First-principles data

At the HSE06 level, the v_Se (q = 0) defect in 2H-WSe2 (biaxial ε∥ = +0.8% on (0001), 24 atoms/cell) shows a computed largest energy gap near the Fermi level of 0.966 eV and a computed electronic gap between occupied and empty levels of 0.966 eV. When undoped WSe2 (P63/mmc) is measured, the band gap is 1.22 eV (indirect).